Compound	Symmetry	Method	Result
CaZnAsI	R-3m	r²SCAN	non-SOC r2SCAN band gap 1.06 eV
Y2Au3Zn2	Cmcm	r²SCAN	ħω_p 3.86 eV; rms electron group velocity at E_F 4.79 ×10⁵ m/s; figure of merit ρ_0λ 17.0 ×10⁻¹⁶ Ω m²; minimum unscreened plasma frequency 2.58 eV; maximum plasma frequency 5.31 eV; ρλ product along the best axis 9.43 ×10⁻¹⁶ Ω m²
Sc3NiCu2	Cmmm	r²SCAN	imaginary part of the dielectric constant due to interband transitions at 0.5 eV 90; imaginary part of the dielectric constant due to interband transitions at 0.75 eV 28; imaginary part of the dielectric constant due to interband transitions at 1 eV 13; imaginary part of the dielectric constant due to interband transitions at 1.25 eV 7.6; imaginary part of the dielectric constant due to interband transitions at 1.5 eV 6.2; imaginary part of the dielectric constant due to interband transitions at 2 eV 6.2
tetragonal Y5PdTe4	I4/m, No. 87	r²SCAN+rVV10	DOS(E_F) 0.61 per eV per atom